Calculated properties

According to DFT-r2SCAN, In2Al2P3As (P-4m2) (+3% uniaxial strain along [110]) has a volume of 23.8 Å³ per atom.

According to DFT-PBEsol, ScPS (P4/nmm) has a volume of 16.0 Å³ per atom.